Simulation summary

[transition-state theory on HSE06-D3(BJ)//r²SCAN+rVV10] amorphous Si2N2O with 1.7 NH2, 3.4 OH and 3.4 NH per nm², reaction C3H9OSi* + H* → C3H10OSi at a full inhibitor layer of (dimethylamino)trimethylsilane (bound by SiMe3(NMe2) + H* → SiC3H9* + C2H7N; 2.5 per nm²), 1.18 nm² cell (remark: r2SCAN+rVV10 missed its lab check on layers' densities and losses; an upper limit; from a constrained structure, not a true saddle; its edge-sharing tetrahedra may be unusually reactive; one patch of a glass that a learned potential made; the loss may only thin the layer; the slab has a lower form; with estimated vibrations): log10 of the net rate per site in s⁻¹, ignoring competing reactions (150 °C) = -31.7, log10 of the net rate per site in s⁻¹, ignoring competing reactions (250 °C) = -23.1, log10 of the net rate per site in s⁻¹, ignoring competing reactions (350 °C) = -17.2, log10 of the net rate per site in s⁻¹, ignoring competing reactions (450 °C) = -12.9
[HSE06 ΔSCF on r²SCAN+rVV10 geometries] (-111)-oriented monoclinic HfO2 after surface hydroxylation (2.3 × 10¹⁴ terminal and 2.3 × 10¹⁴ bridging OH groups/cm²), O atom (in C3H5O2; bonded to C, and to Hf of the surface; one of 2 alike) of reacted EtCOOH (split into C3H5O2 (on Hf) and H (on O)), coverage 0.76 per nm² (remark: its lab check passed, but had no case like this; other products may be lower): core-level O 1s binding energy (from the vacuum level of the adsorbate-free surface, calibrated to one measured line) = 537.10 eV, core-level O 1s binding-energy shift (relative to the substrate's own line) = 1.91 eV
[PBEsol (partly with r²SCAN force constants) + T-matrix and Boltzmann transport] C [Fd-3m], interstitial B, neutral, 1 unpaired electron, 1e20 defects/cm³ (remark: the same calculation in r2SCAN missed its lab check; leaves out scattering by the defect's spin or reorientation; from a small supercell, whose images affect the defect strongly): lattice thermal conductivity at 300 K (free paths limited by boundaries to 20 nm) = 62.3 W/(m K), lattice thermal conductivity at 300 K (free paths limited by boundaries to 100 nm) = 160 W/(m K), lattice thermal conductivity at 300 K (free paths limited by boundaries to 1000 nm) = 304 W/(m K)
[rev-vdW-DF2] W_3 cluster on Ge(100)-(2×1) with H on both dimer atoms, one apiece, lowest form found, including any reaction with the surface (remark: the same calculation in r2SCAN+rVV10 missed its lab check; may include a change of the surface itself; it reacts with the surface, and a lower structure may well be missing): binding energy per atom against isolated adatoms (positive if bound) = 1.44 eV, energy per atom relative to the bulk metal = 2.04 eV, binding energy per atom against free atoms (positive if bound) = 6.69 eV
[PBEsol + harmonic transition-state theory on rescaled r²SCAN geometries and vibrations] Al2Cu [No. 140], interstitial I (I_i) diffusion, on the way I takes a site of Al and pushes that atom out, in the slowest direction, within the (001) plane (remark: not checked against measurements; the small cell strains the interstitial, raising its energy; the small cell strains the saddle, raising its energy; the whole cell distorts at a saddle, so it may depend much on the cell's size; one saddle of the network is mostly a move of host atoms, with an assumed prefactor; most of the impurity would be trapped at vacancies, so a measured diffusivity would be lower): log10 of the diffusivity in m²/s (100 °C) = -25.9, log10 of the diffusivity in m²/s (400 °C) = -17.4, log10 of the diffusivity in m²/s (800 °C) = -13.4, activation energy of diffusion (Arrhenius slope at 400 °C) = 1.42 eV, log10 of the diffusion prefactor D0 in m²/s (400 °C) = -6.7
[r²SCAN+rVV10//rev-vdW-DF2] MoO(CH3)Cl3(a) → MoOCl3(a) + CH3(a) on the molybdenum (321) surface (remark: this method puts whole depositions too far uphill): reaction energy (each species adsorbed separately) = -1.23 eV
[rev-vdW-DF2] N-site Cu substitutional in a freestanding hexagonal BN sheet: most stable charge with Fermi level in mid gap = 0.00 e
[r²SCAN+rVV10//rev-vdW-DF2] CsCl-type AlRh (remark: not checked against measurements): harmonic free energy of formation at 200 °C = -1.133 eV/atom, harmonic free energy of formation at 300 °C = -1.129 eV/atom, harmonic free energy of formation at 400 °C = -1.125 eV/atom
[r2SCAN] low-density amorphous structure of InGaZnO4 at 5.24 grams per cubic centimetre, O atom (bonded to 1 In, 1 Ga and 1 Zn; 3.20 Å from the defect) at interstitial H (charge -1; as H on metal; nearest metals Ga at 1.6 Å, In at 2.7 Å, Ga at 2.7 Å, Ga at 2.9 Å and Zn at 2.9 Å) (remark: not checked against measurements; a learned potential made the glass; usually not the lowest form at this charge; without the cell's charged background, about 0.2 eV higher per unit of positive charge; with the core hole its sign may differ): initial-state O 1s binding-energy shift (relative to its element's mean in the defect-free film) = -0.06 eV, initial-state O 1s binding-energy shift (relative to the same atom without the defect) = -0.13 eV
[PBEsol] Pca2₁ ZrO2 with 6.25% Gd on cation sites, compensated by vacancies on 1.56% of O sites, (001) film at -2% biaxial strain, one quasi-random Zr30Gd2O63 cell, uniform polarization reversal with oxygen crossing the cation planes, through Pbcm (remark: not checked against measurements): energy of the reversed state relative to the start, with the dopants left in place = 16.1 meV per formula unit, spontaneous polarization (half the charge switched along c) = 68.2 μC/cm²
[r²SCAN+rVV10] bare (0001) face of ruthenium, reaction Ru(EtCp)2 → C14H17Ru* + H* (by C-H scission; Ru(EtCp)2 = bis(ethylcyclopentadienyl)ruthenium) at a full inhibitor layer of thiophene (bound by thiophene → C4H4S*; 2.5 per nm²), 1.57 nm² cell: reacting C-H distance at the transition state = 1.63 Å, reacting H-Ru distance at the transition state = 1.74 Å, reacting C-Ru distance at the transition state = 2.22 Å
[LAK on r²SCAN geometries] non-crystalline Ga-Zn oxide of metal composition Ga:Zn = 5:1, Ga atom (bonded to 5 O; 2.80 Å from the defect) at interstitial H (charge -1; as a hydroxyl; nearest metals Ga at 2.4 Å, Ga at 2.6 Å, Ga at 2.6 Å, Ga at 2.8 Å and Zn at 2.8 Å) (remark: such values missed their lab check; a learned potential made the glass; it may ionize in a larger cell; metals trap two of the electrons, and in HSE06 such forms are almost never as stable as charge +1; includes a lasting rearrangement of the glass): quadrupole coupling C_Q of ⁷¹Ga = -22.0 MHz
[LC-ωPBE-D3(BJ)/SMD//B3LYP-D4 with no outer waters] aqueous conversion of [Cu(H3SiO4)(H2O)] (linear, singlet, ligand bound by 1 O, protonated at O ×3) to [Cu(H3SiO4)(H2O)2] (T-shaped, singlet, ligand bound by 1 OH, protonated at O ×2 and coordinated O), balanced by liquid water; ligand, in any protonation state: silicate (remark: not checked against measurements): standard Gibbs energy change at 25 °C = 38.1 kJ/mol
[LDA] tetragonal (P42/nmc) ZrO2 with Si on 12.5% of the cation sites, stress-free, one quasi-random Zr28Si4O64 cell (remark: not checked against measurements; the tetragonal cell is distorted, and is tetragonal only on average): theoretical band gap (counting any defect levels) = 3.9 eV
[rev-vdW-DF2] splitting of Al(C2H5)2I* into Al(C2H5)I* + C2H5* on the mixed aluminum/scandium-terminated Al3Sc(111) surface (remark: this method missed its lab check; an adsorbate has partly split): activation barrier from the adsorbed reactant = 0.69 eV
[scalar-relativistic CCSD(T)] two-atom system of uncharged Mg and Ru in free space, lowest electronic state found, head-on collision, by centre-of-mass energy (remark: not checked against measurements; less sure, as one determinant describes the pair poorly): distance of closest approach (at 1 eV) = 1.926 Å, distance of closest approach (at 1000 eV) = 0.504 Å